First-principles data

compound	symmetry	system	functional	remark	surface energy [J/m2]	observed
tetragonal AgGaS2	-	(110) slab, thickness t = 10.0 Å	PBE+D3(BJ)	doubtful: it includes the strain energy of another functional's geometry	0.65	-
Rb2S3	Cmc21	(100) surface, 11.0 Å film	PET-OMAD-S (machine-learned potential)	-	0.22	-
LaSiGeTaO8	I-4m2	(100) slab, thickness t = 6.9 Å	DFT (PBEsol)	-	0.65	-
FeB-type YNi	-	(001) slab, thickness t = 10.8 Å	DFT (PBE)	doubtful: it includes the strain energy of another functional's geometry	1.29	-
HfTiN2	P4/mmm	(110) surface, 8.8 Å film	DFT (PBEsol)	-	1.60	-
TiCoNi2Al2	Amm2	(010) slab, thickness t = 4.1 Å	SevenNet-l3i5 (machine-learned potential)	-	1.58	-
OsSbSe	P2_1/c	(100) slab, thickness t = 11.7 Å	DFT-LDA	doubtful: it includes the strain energy of another functional's geometry	1.44	-
In2GaSb2As	Imm2	(100) slab, thickness t = 8.8 Å	DFT (PBE)	doubtful: it includes the strain energy of another functional's geometry	0.34	-
CdZnO2	P3m1	(11-20) surface, 10.1 Å film	MACE-MPA-0 (machine-learned potential)	-	0.58	-
BiSbSe3	Cc	(010) slab, thickness t = 7.5 Å	DFT (PBEsol)	-	0.20	-
MnP-type WP	-	(100) slab, thickness t = 5.7 Å	DFT (PBEsol)	-	2.49	-
Ni2GaAs	Pmc2_1	(010) slab, thickness t = 17.4 Å	DFT (PBE)	-	1.25	-
Li2ZnGe	F-43m	(110) slab, thickness t = 8.6 Å	DFT-LDA	-	0.98	-
TaFeP	Pnma	(001) slab, thickness t = 10.3 Å	PET-MAD-S 1.6 (machine-learned potential)	-	3.08	-
ordered Ga0.5Al0.5Sb	R3m	(11-20) slab, thickness t = 8.8 Å	r2SCAN meta-GGA	doubtful: it includes the strain energy of another functional's geometry	0.60	-
InGa3AlAs5	Cm	(010) surface, 6.2 Å film	DFT (PBE)	-	0.60	-
Ag2F	P-3m1	(11-20) slab, thickness t = 7.2 Å	r2SCAN meta-GGA	doubtful: it includes the strain energy of another functional's geometry	0.77	-
ordered Ga0.5Al0.5N	P3m1	(11-20) slab, thickness t = 7.9 Å	DFT (PBE)	doubtful: it includes the strain energy of another functional's geometry	2.01	-
VMn	Pm-3m	(110) surface, 8.0 Å film	revPBE	doubtful: it includes the strain energy of another functional's geometry	2.97	-
Ge6SiC	P3m1	(11-20) slab, thickness t = 7.6 Å	DFT-LDA	doubtful: it includes the strain energy of another functional's geometry	0.95	-
Nb2Cr2CN	P4mm	(110) slab, thickness t = 4.3 Å	SevenNet-0 (machine-learned potential)	-	1.82	-
Si3CGe2	I-4m2	(100) slab, thickness t = 3.6 Å	DFT-LDA	doubtful: it includes the strain energy of another functional's geometry	1.01	-
Li2Ag	R3m	(11-20) surface, 4.4 Å film	DFT (PBEsol)	doubtful: it includes the strain energy of another functional's geometry	0.62	-
SiO2	Pna21	(010) surface, 10.7 Å film	rigid-ion Morse (force field)	doubtful	2.02	SiO2 (amorphous): mean surface energy 0.26 J/m² (siloxane (Si-O-Si) surface)